Simulation summary

Al₂ZnPt₅ [No. 65]
functional: r2SCAN+rVV10
modulus of rigidity (G): 98 GPa
E: 258 GPa

Ir₃NiY₂ [No. 166]
functional: DFT-r2SCAN
modulus of rigidity (G): 79 GPa
E: 209 GPa

Cd11Zn4ZrTe16 [I-42m]
functional: r2SCAN+rVV10
modulus of rigidity (G): 15 GPa
E: 39 GPa

Sc₄C₂Cl₅ [No. 12]
functional: r2SCAN+rVV10
modulus of rigidity (G): 27 GPa
E: 68 GPa

Ni₃MnGe₂ [No. 194]
functional: DFT-r2SCAN
modulus of rigidity (G): 57 GPa
E: 152 GPa

YAl3Ge3 [R-3]
functional: r2SCAN+rVV10
modulus of rigidity (G): 44 GPa
E: 109 GPa

Ta₂TeSe₂ [No. 11]
functional: r2SCAN+rVV10
modulus of rigidity (G): 48 GPa
E: 120 GPa

InSiSb [No. 164]
functional: r2SCAN+rVV10
modulus of rigidity (G): 27 GPa
E: 69 GPa

Y10Tl3Sb3 [P-62m]
functional: r2SCAN+rVV10
modulus of rigidity (G): 46 GPa
E: 112 GPa

Y₃BCl₃ [No. 214]
functional: DFT-r2SCAN
modulus of rigidity (G): 34 GPa
E: 81 GPa

Mn₁₀Ge₃Si₃ [No. 38]
functional: DFT-r2SCAN
modulus of rigidity (G): 77 GPa
E: 192 GPa

In₉Ni₄Nd₁₁ [No. 65]
functional: DFT-r2SCAN
modulus of rigidity (G): 31 GPa
E: 80 GPa

Mo₁₅Pb₃Se₁₉ [No. 11]
functional: DFT-r2SCAN
modulus of rigidity (G): 22 GPa
E: 55 GPa

Sc2Ta3Ge4 [P21/c]
functional: DFT-r2SCAN
modulus of rigidity (G): 93 GPa
E: 232 GPa

BiAl₂Y₅ [No. 140]
functional: r2SCAN+rVV10
modulus of rigidity (G): 34 GPa
E: 85 GPa

Al₉Mg₃O₁₅N [No. 6]
functional: DFT-r2SCAN
modulus of rigidity (G): 114 GPa
E: 289 GPa